Calculated properties

Crystal, Symmetry, System, Functional, Remark, Result
PdAu2Cu2Zn2, -, "(001) film, about 12 Å thick (on the ordered crystal's own axes), with Ag for the outermost Au", PBEsol, -, mean nearest-neighbor separation 2.607 Å; thickness between the outermost atoms 11.47 Å; nearest-neighbour separation between a substitutional atom and the host film 2.682 Å
TiMoTaC3, "C2/m, No. 12", "(010) surface plane, 4.6 Å thick film", r²SCAN, -, mean nearest-neighbor separation 2.129 Å; slab thickness between the outermost nuclei 3.125 Å; shortest interatomic distance 2.056 Å
MgCdI4, P2/m, "sheet, 2 layers", HSE06+D3, -, mean nearest-neighbor separation 2.938 Å; thickness between the outermost atoms 10.46 Å; average interlayer spacing 7.064 Å
Cr5Mn, "C2/m, No. 12", "(100) surface plane, 12.6 Å thick film", PBEsol, doubtful, mean nearest-neighbor separation 2.400 Å; slab thickness between the outermost nuclei 11.16 Å; shortest interatomic distance 2.372 Å
TiMo, "Pmmn, No. 59", "(010) surface plane, 6.7 Å thick film", r²SCAN, -, mean nearest-neighbor separation 2.615 Å; slab thickness between the outermost nuclei 4.455 Å; shortest interatomic distance 2.544 Å
ordered Ba0.5Sr0.5Cl2, "R-3m, No. 166", "(11-20) surface plane, 10.0 Å thick film", HSE06, -, mean nearest-neighbor separation 2.980 Å; slab thickness between the outermost nuclei 7.870 Å; shortest interatomic distance 2.883 Å
BaSe2S, "P-42_1m, No. 113", "(100) surface plane, 14.1 Å thick film", HSE06, -, mean nearest-neighbor separation 2.483 Å; slab thickness between the outermost nuclei 13.56 Å; shortest interatomic distance 2.205 Å
BaTiO3, "C2/m, No. 12", "(001) surface plane, 18.1 Å thick film", HSE06, -, mean nearest-neighbor separation 1.973 Å; slab thickness between the outermost nuclei 16.84 Å; shortest interatomic distance 1.692 Å
AgSnSb, "F-43m, No. 216", "(110) surface plane, 9.5 Å thick film", r²SCAN, -, mean nearest-neighbor separation 2.830 Å; slab thickness between the outermost nuclei 7.506 Å; shortest interatomic distance 2.795 Å
Ta2NbWC4, "P4mm, No. 99", "(110) surface plane, 4.4 Å thick film", r²SCAN, -, mean nearest-neighbor separation 2.119 Å; slab thickness between the outermost nuclei 2.262 Å; shortest interatomic distance 2.067 Å
Cs3PtO4, "I4/mmm, No. 139", "(100) surface plane, 16.8 Å thick film", r²SCAN, -, mean nearest-neighbor separation 2.297 Å; slab thickness between the outermost nuclei 15.87 Å; shortest interatomic distance 1.841 Å
WPt3Ni, -, "(010) surface slab, roughly 14 angstroms thick, using the ordered phase's crystallographic axes, outermost platinum atoms replaced by palladium", PBEsol, -, mean nearest-neighbor separation 2.634 Å; thickness between the outermost atoms 12.13 Å; nearest-neighbour separation between a substitutional atom and the host film 2.626 Å